1. α-cristobalite SiO2(101) with 4.9 F per nm², then modified (added HF: 4.9 per nm²), recoil ejection of HF from the surface, kick along the outward normal to the group HF as a whole, which has no covalent bonds to the surface and whose F lies 1.21 Å below the highest atom, 1.63 nm² cell at 0 K: r2SCAN F-H bond length within the group before the kick 0.99 angstrom, H-O distance at its nearest contact with the surface (before the kick) 1.46 Å, net charge of the group from Bader analysis before the impulse -0.06 e, net atomic charge from Bader analysis of the F atom about to be kicked -0.85 e